Calculated properties

| formula | system | functional | remark | result |
|---|---|---|---|---|
| the reaction ScCp2Cl* → Sc(cyclo[CCHCHCHCH])CpCl* + H* on Al/Sc-terminated Al3Sc(111) precovered with 6.9 CH3 per nm² | 2.03 nm² cell | harmonic transition-state theory on r2SCAN+rVV10//rev-vdW-DF2 | the same calculation in rev-vdW-DF2 missed its lab check on clean surfaces' barriers; the barrier may be far too high, as the path may not begin at the reactant's lowest pose; the surface itself rearranges; the layer rearranges into a higher form than its reference, and a lower one may exist; may be too fast, as any rise to the separated fragments isn't counted | decadic logarithm of the forward rate coefficient in s⁻¹ at 200 °C -5.8; decadic logarithm of the forward rate coefficient in s⁻¹ at 300 °C -2.5; decadic logarithm of the forward rate coefficient in s⁻¹ at 400 °C -0.2; log10 of the unblocked reaction probability per gas-surface encounter at 300 °C (no blocking by the layer) -13.6 |
| reaction Cu(Me-amd)* → Cu* + Me-amd* on Al-terminated θ-CuAl2(001) | Me-amd: N,N'-dimethylacetamidinate | harmonic transition-state theory on r2SCAN+rVV10//rev-vdW-DF2 | the same calculation in rev-vdW-DF2 missed its lab check on barriers; the saddle has no imaginary mode on a rigid slab | decadic logarithm of the forward rate coefficient in s⁻¹ at 200 °C 8.6; decadic logarithm of the forward rate coefficient in s⁻¹ at 300 °C 9.2; decadic logarithm of the forward rate coefficient in s⁻¹ at 400 °C 9.7 |
| reaction AlH3(N(CH3)3)* → AlH3* + N(CH3)3* on Ru(0001) precovered with 2.5 acac per nm² | 1.59 nm² cell, acac: acetylacetonate | harmonic transition-state theory on optB88-vdW//rev-vdW-DF2 | the same calculation in rev-vdW-DF2 missed its lab check on clean surfaces' barriers; the barrier may be too high, as the path starts above the reactants' lowest state; only an estimate, as no saddle converged; may be too fast, as any rise to the separated fragments isn't counted | decadic logarithm of the forward rate coefficient in s⁻¹ at 200 °C -4.3; decadic logarithm of the forward rate coefficient in s⁻¹ at 300 °C -1.1; decadic logarithm of the forward rate coefficient in s⁻¹ at 400 °C 1.2; log10 of the unblocked reaction probability per gas-surface encounter at 300 °C (no blocking by the layer) 0.0 |
| the reaction H2O2* → 2 OH* on Ir(111) precovered with 9.7 O per nm² | 1.03 nm² cell | harmonic transition-state theory on RPBE//rev-vdW-DF2 | the layer rearranges into a higher form than its reference, and a lower one may exist; a structure isn't fully relaxed; the search may have missed a lower arrangement of the layer; the reactant is unbound in this method, so this means little | decadic logarithm of the forward rate coefficient in s⁻¹ at 200 °C 10.5; decadic logarithm of the forward rate coefficient in s⁻¹ at 300 °C 10.9; decadic logarithm of the forward rate coefficient in s⁻¹ at 400 °C 11.3 |